Calculated properties

Calculations on wz-ZnO with a cation-site Be concentration of 8.33% ((0001) film, 0% biaxial strain, Zn44Be4O48 SQS cell, homogeneous polarization switching via the h-BN-like structure) with r2SCAN+rVV10 yield a volume per cation at the transition state of 21.50 Å3, a c/a ratio at the transition state of 1.547 and a calculated bandgap (at the transition state) of 1.59 eV.

With RPBE on r2SCAN geometries, we obtain for Rh diffusing by the vacancy mechanism in W2C [P-31m] (replacing tungsten, with a tungsten-site vacancy as its partner) (remark: not checked against measurements) an E_b(solute–vacancy), with E_b > 0 for attraction of 0.36 eV.

With DD-PBE0 on HSE06 geometries, we obtain for substitutional vanadium on the Ti site in tetragonal SrTiO3 (charge -1, spin 1, about C1 symmetry, nucleus: O with 1 Ti at 1.93 Å, 1 V at 1.96 Å and 4 Sr at 2.68 to 2.81 Å, 1.96 Å from the atom with the most spin) (remark: some of the distortion may be the host's own) an a_iso(¹⁷O) of 3.20 MHz, an anisotropic part b of the ¹⁷O hyperfine interaction (A∥ = a_iso + 2b) of -1.66 MHz, a C_Q(¹⁷O) of -1.34 MHz and a spin density integrated over the atom's Voronoi cell of 0.011 electrons.

Calculations on the reaction AlH(CH3)2* → Al(CH3)2* + H* on Al-terminated γ-TiAl(110) precovered with 17.5 F per nm² (1.37 nm² cell) with harmonic transition-state theory on RPBE//rev-vdW-DF2 (remark: the surface itself rearranges; an adsorbed state may be short-lived; it may split as it lands; the layer has a lower arrangement that the search missed; the barrier may be too high, as the path starts above the reactants' lowest state; the layer rearranges into a higher form than its reference, and a lower one may exist; the search may have missed a lower arrangement of the layer; may include a further rebuilding of the surface) yield a 200 °C forward rate constant, log10(k/s⁻¹) of -4.1, a 300 °C forward rate constant, log10(k/s⁻¹) of -1.1 and a 400 °C forward rate constant, log10(k/s⁻¹) of 0.9.

With rev-vdW-DF2, we obtain for the band of the symmetric C-H stretch of CH3 bonded to Al (one mode per cell) at the reacting site after the step AlMe3 → AlMe2* + Me* on Ru(0001), with a quarter layer of O in hcp hollows (2×2) (cell covering 1.0 square nanometres) (remark: the product may have lower forms) a mean bond length ⟨r⟩ of the stretching bonds of 1.103 Å.

With ωB97M-V/SMD//B3LYP-D4, we obtain for the transition state for cleaving the Al-P bond of the Al(OH)2(H2O)-PH2 cluster model of AlP with water in aqueous solution (3 further explicit waters, in pure water, hydrolysis; at this point: Al-P breaks and H transfer) a Wiberg bond index of the Al–P bond to the leaving group of 0.24, an IAO-derived charge of the aluminum center of 1.50 e and an IAO-derived partial atomic charge on the P being displaced of -0.64 e.

With optB88-vdW//rev-vdW-DF2, we obtain for MoCp(CO)2(NO) adsorbed on Mo(110) precovered with 4.6 NH per nm² (1.75 nm² cell) (remark: the same calculation in rev-vdW-DF2 missed its lab check on clean surfaces; an adsorbed state may be short-lived; it may split as it lands) a change in adsorbate binding energy from the clean surface (positive = weakened, negative = strengthened) of 0.75 eV.

With DFT-HSE06, we obtain for substitutional Zr on the Mg site (Zr_{Mg}) in rock-salt MgO (net magnetization 1 μB (q = +1), 2 μB (q = 0)) a transition level ε(0/+1) measured from the VBM of 5.87 eV and a transition level ε(0/+1) measured down from the CBM of 0.67 eV.

With PBE0-D3(BJ)/SMD//B3LYP-D4 with no outer waters, we obtain for the aqueous conversion of [ReO3(C3H3O4)(H2O)2] (distorted octahedral, singlet, ligand bound by 1 carboxyl O, protonated at carboxyl O) to [ReO3(C3H3O4)(H2O)] (octahedral, singlet, ligand bound by 2 carboxyl O, protonated at carboxyl O) (balanced by liquid water; ligand, in any protonation state: malonate) (remark: not checked against measurements) a standard ΔG at 25 °C of -1.2 kJ mol⁻¹.

With r2SCAN with semicore states, we obtain for an O atom (bonded to 2 Ga and 2 Zn at 1.86 to 2.16 Å) in amorphous oxide of Ga and Zn in the atomic ratio 5:1 (sample 8, generated by quenching, no defect introduced) (remark: such values missed their lab check; a learned potential made the glass) a C_Q (e²qQ/h) of ¹⁷O of 2.56 MHz.

With DD-r2SCAN + one-dimensional multiphonon theory with HSE06 coupling, we obtain for substitutional Au on the Al site (Au_{Al}) in wurtzite AlN (net magnetization 2 μB (q = +2), 3 μB (q = +1)) (remark: such values missed their lab check badly, and real capture can be far faster) a hole capture cross section by direct multiphonon emission at room temperature for the defect in charge state +1 of 3.5e-17 cm².

With r2SCAN ΔSCF on r2SCAN+rVV10 geometries, we obtain for an S atom (bonded to 2 H, and to Cu of the surface) of intact adsorbed H2S on bare Cu(100) surface (coverage 0.99 × 10¹⁴ cm⁻²) (remark: not checked against measurements) a work-function-corrected S 2p3/2 binding energy shift vs. S with 2 bonded H neighbours in H2S vapour (Φ of the adsorbate-free surface added) of -1.46 eV, an initial-state S 2p3/2 binding energy shift (vs. S bound to 2 H in gaseous H2S, work function of the adsorbate-free surface added) of 1.88 eV and a final-state (FS) term of the S 2p3/2 CLS (ref. S bound to 2 H in H2S gas, adsorbate-free surface WF added) of -3.34 eV.

With DFT-r2SCAN, we obtain for N_O near the a-SiO2/a-InGaZnO4 interface (1.3 Å deep in the a-SiO2 layer measured from interface 1, bonded to 2 Si and 1 Zn) (remark: one site in one model; shallow levels aren't counted) a stable defect charge at E_F − E_V = 0, with E_V that of a-InGaZnO4 of 0.00 e and a q(E_F = E_CBM), a-InGaZnO4 of -1 e.

With binary-encounter-Bethe (BEB) theory on G0W0 levels//ωB97X-D3(BJ), we obtain for gaseous GeMe(NH2)2 (name: diamido(methyl)germanium) (remark: not checked against measurements) a 50 eV total electron ionisation (EI) cross-section of 12.4 Å², a 70 eV total electron ionisation (EI) cross-section of 12.9 Å², a 100 eV total electron ionisation (EI) cross-section of 12.4 Å², a 200 eV total electron ionisation (EI) cross-section of 9.63 Å², a 500 eV total electron ionisation (EI) cross-section of 5.56 Å² and a 1000 eV total electron ionisation (EI) cross-section of 3.34 Å².

Calculations on a native O interstitial (O_{i}) in hexagonal La2O3 (N↑ − N↓ equivalent to 0 μB at q = 0 and 1 μB at q = -1, higher-lying local minimum at q = -1) with DD-r2SCAN (remark: one charge is never the lowest (negative U); from an extrapolated curve; such values missed their lab check) yield a Franck–Condon energy E_FC in final charge state -1, from the ground-state geometry of initial charge state 0 of 1.02 eV and a dimensionless Huang–Rhys coupling constant S for the defect relaxing in charge state -1 from its charge 0 geometry of 31.

Calculations on a vacancy of Al next to interstitial H in θ-Al2O3 [C2/m] (charge -1, spin 1/2, on the Al site with 4 O at a mean 1.77 Å, about Cs symmetry, nucleus: H with 1 O at 0.97 Å, part of the defect, 6.23 Å from the atom with the most spin) with r2SCAN on HSE06 geometries yield a ¹H isotropic hyperfine coupling constant of -0.02 MHz, a ¹H anisotropic hyperfine constant b (A∥ = a + 2b) of 0.31 MHz and a spin density integrated over the atom's Voronoi cell of 0.000 electrons.